compound  symmetry  system  theory  distance from Cd to its nearest atom (in the bulk, charge -1) [Å]  Löwdin charge of Cd (in the bulk, charge -1) [e]
hexagonal aluminum nitride (AlN)  P6_3mc  Cd replacing Al at a screw-type threading dislocation with a c-type Burgers vector, b = [0001], line direction [0001], lowest-energy core found, one defect every 10.0 Å along the line  DFT (r2SCAN)  2.17  1.56
cubic boron arsenide (BAs)  F-43m  Cd_B at the As core of the 30° Shockley partial dislocation, Burgers vector 1/6⟨112⟩, line along ⟨110⟩, glide plane (111), core structure: glide set, with its core atoms paired along the line, one defect per 13.5 Å of line  DFT (r2SCAN)  2.39  1.34